DFT results

Task: estimate the transition-state theory on r²SCAN+rVV10 (no better than guessing on published processes) result for the initial uptake of trimethylaluminium after the inhibitor acetic acid (100 Pa; a layer with a one-molecule gap in each cell wherever it stays) on pristine Cu(111) compared to a-Al$_2$O$_3$ with a surface OH density of 7.2 per nm² (precursor partial pressure 10 Pa) (remark: this method missed its lab check on sticking probabilities; first steps on ideal surfaces, not a film's selectivity; one patch of a glass that a learned potential made; the slab has a lower form; this approach missed its lab check on selectivity; uptake on Al2O3 is rough; uptake on Cu(111) is rough).
Answer: log10 of the uptake rate on Cu(111) over that on Al2O3 (250 °C) 2.4 and log10 of the uptake rate on Cu(111) over that on Al2O3 (350 °C) 2.4